According to r2SCAN+D4, at 0 K, by one route, AlO(OH) (R3m, No. 160) has a spontaneous polarisation of 40.0 μC/cm².